DFT results

C5H5NO3S (P21/c, #14) by DFT-HSE06 -> calculated band gap 4.26 eV
PbNaK2F8 (P2/m, #10) by DFT-r2SCAN -> mean Bader basin volume (K) 18.6 Å³, mean Bader basin volume (Na) 8.9 Å³, mean Bader basin volume (Pb) 13.1 Å³, mean Bader basin volume (F) 15.9 Å³
SnTiSe4 (C2/m, #12), 119Sn nuclear gamma resonance (NGR) spectrum by r²SCAN+rVV10 -> isomer shift against CaSnO3 or SnO2 (Sn) 1.52 mm/s, quadrupole splitting (Sn) -0.42 mm/s, field gradient Vzz (Sn) 4.99 ×10²¹ V/m², field gradient's asymmetry (Sn) 0.33
ordered Sr0.5Ca0.5CdO2 (Cmmm, #65) by r²SCAN shifted to the HSE06 gap -> calculated onset above band gap 0.65 eV, onset of direct absorption at 10 per μm 3.50 eV, direct absorption at 589 nm 0.25 per μm, efficiency of an ideal solar cell 0.5 μm thick by direct absorption 12.3 %